Calculated properties

Q: What does r2SCAN + T-matrix and Boltzmann transport give for Li on C's site in C (Fd-3m) (neutral, 3 unpaired electrons) (remark: this method missed its lab check; leaves out scattering by the defect's spin or reorientation; rough, as an atom is too loosely held to be harmonic)?
A: The defect density required to reduce the lattice thermal conductivity by 10% at 300 K is 1.4e+18 cm⁻³ and the defect density required to reduce the lattice thermal conductivity by 50% at 300 K is 2.3e+19 cm⁻³.